TiGe2O6 (space group C2) was studied in GGA-PBE, where its Γ-point frequency of the computational cell's topmost phonon branch equals 903.5 cm-1 and its alloy formation enthalpy from the P3221 parent compounds GeO2 and TiO2 equals -2.801 meV atom⁻¹.